CaGaPd₂ [No. 166] by r²SCAN → states at the Fermi level 0.44 per eV per atom
Al₃Ir₂NiY₃ [No. 189] by r²SCAN → states at the Fermi level 0.58 per eV per atom
LaPd₂Si [No. 63] by r²SCAN → states at the Fermi level 0.54 per eV per atom
AsBaNi₂Sb [No. 129] by r²SCAN → states at the Fermi level 0.67 per eV per atom
Ca₂IrNi₃Si₄ [No. 115] by r²SCAN → states at the Fermi level 0.36 per eV per atom
Co₇Mn₂Sc₃ [No. 166] by r²SCAN → states at the Fermi level 0.78 per eV per atom
AuBiSb₂ [No. 12] by r²SCAN+rVV10 → states at the Fermi level 0.40 per eV per atom
Ga₃Rh₄Si [No. 139] by r²SCAN → states at the Fermi level 0.30 per eV per atom
FeO₆Sb₂ [No. 136] by r²SCAN+U → states at the Fermi level 0.019 per eV per atom
O₇RuTl₃ [No. 55] by r²SCAN → states at the Fermi level 0.073 per eV per atom
Sr6NiGa [Amm2] by r²SCAN → states at the Fermi level 0.79 per eV per atom
CuScZn₄ [No. 51] by r²SCAN → states at the Fermi level 0.43 per eV per atom
AsNpP [No. 129] by r²SCAN → states at the Fermi level 0.49 per eV per atom
GeSe₂SiZr₂ [No. 115] by r²SCAN → states at the Fermi level 0.095 per eV per atom
CaIrZn₁₁ [No. 12] by r²SCAN → states at the Fermi level 0.36 per eV per atom
simple cubic Sb by r²SCAN+rVV10 → states at the Fermi level 0.46 per eV per atom
B₄PuZr [No. 191] by r²SCAN → states at the Fermi level 0.30 per eV per atom
In₂Y [No. 141] by r²SCAN → states at the Fermi level 0.58 per eV per atom
Ag₂BiSbSr [No. 129] by r²SCAN+rVV10 → states at the Fermi level 0.24 per eV per atom
FeMgN₄W₂ [No. 11] by r²SCAN → states at the Fermi level 0.084 per eV per atom
Ba₂Cu₃GdO₇ [No. 47] by r²SCAN → states at the Fermi level 0.20 per eV per atom
Ba2YbCu3O7 [Pmmm] by r²SCAN → states at the Fermi level 0.20 per eV per atom
Ca3RhGa2 [Pnma] by r²SCAN → states at the Fermi level 0.60 per eV per atom
IrV₇ [No. 139] by r²SCAN → states at the Fermi level 0.89 per eV per atom